formula, symmetry, system, method, site spin magnetisation (Voronoi-cell integration) [electrons], s-projected spin magnetization within the atom's PAW sphere [electrons], atomic d spin population ρd (PAW sphere) [electrons]
monoclinic zirconium oxide, No. 14, "point defect Mo_Zr, charge +1, spin 1/2, about C1 symmetry, nucleus: Zr with 7 O at 2.03 to 2.28 Å, 3.32 Å from the atom with the most spin", HSE06, 0.001, 0.001, 0.001